Computed values

BaSnS3 (space group Pnma)
functional: GGA-PBEsol
calculated band gap: 0.8 eV

ZnCd5Se3S3 (space group Pm)
functional: HSE
calculated band gap: 1.9 eV

tetragonal WO3 (space group P4/ncc, tetragonal)
functional: HSE
remark: doubtful: the cell's symmetry or starting geometry may have kept it from a lower structure
calculated band gap: 1.7 eV
experiment: WO3 (phase not stated): band gap = 2.7 eV (indirect, approximate)

monoclinic HfSnSe2Te2(100) surface (space group C2/m, monoclinic), 18.6 Å film
functional: r²SCAN
calculated band gap: 0.0 eV

tetragonal SrPd2InSn(100) surface (space group P4/nmm, tetragonal), 7.0 Å film
functional: vdW-DF-C09
calculated band gap: 0.0 eV

ScMnSi, (100) thin film, about 8 Å thick (on the ordered crystal's own axes), with Fe for the outermost Mn
functional: HSE
calculated band gap: 0.0 eV

monoclinic Gd2CuPtAl8Ge4 (space group C2/m, monoclinic)
functional: HISS
calculated band gap: 0.0 eV

monoclinic ordered AlAs0.6Sb0.4(010) surface (space group Cm, monoclinic), 8.3 Å film
functional: r²SCAN
calculated band gap: 1.2 eV

monoclinic Ga6PAs5(100) surface (space group C2, monoclinic), 6.0 Å film
functional: HSE12
calculated band gap: 1.1 eV

In4AlAs5 (space group I-4)
functional: N12-SX
calculated band gap: 1.0 eV

rhombohedral AuSn2Sb (space group R-3m, rhombohedral)
functional: LDA (VWN)
calculated band gap: 0.0 eV

triclinic TiVMn2S8 (space group P-1, triclinic)
functional: HSE
calculated band gap: 0.0 eV

monoclinic ordered Hf0.5Zr0.5Ta2MoC3 (space group Pm, monoclinic)
functional: HSE12s
calculated band gap: 0.0 eV

monoclinic ordered Cd0.4Hg0.2Zn0.4S(010) surface (space group Cm, monoclinic), 6.0 Å film
functional: HSE
calculated band gap: 2.7 eV

trigonal KNaPH(11-20) surface (space group P3m1, trigonal), 7.4 Å film
functional: HSE
calculated band gap: 1.1 eV

tetragonal Y2SiSe(001) surface (space group I41/amd, tetragonal), 8.6 Å film
functional: HSE
calculated band gap: 0.0 eV

cubic Rb2NaRuF6 (space group Fm-3m, cubic)
functional: PBEsol+DMFT
calculated band gap: 1.8 eV

Ta5Nb4Pt (space group P4/mmm), (101) surface, 9.6 Å film
functional: GGA-PBEsol
calculated band gap: 0.0 eV

CaMgYZn, (110) thin film, about 10 Å thick
functional: r²SCAN
calculated band gap: 0.0 eV

rhombohedral MgHfN2 (space group R-3m, rhombohedral)
functional: HSE
calculated band gap: 2.3 eV

LaAg8Te6 (space group R-3), (11-20) surface, 7.6 Å film
functional: HSE
calculated band gap: 0.0 eV

Mg3RhCu2, (110) thin film, about 9 Å thick, with Ag for the outermost Mg
functional: r²SCAN
calculated band gap: 0.0 eV

tetragonal CaIr2SiGe (space group P4/nmm, tetragonal)
functional: HSE
calculated band gap: 0.0 eV

orthorhombic Au4Cu2ZrPbTe8 (space group Amm2, orthorhombic)
functional: GAM
calculated band gap: 0.0 eV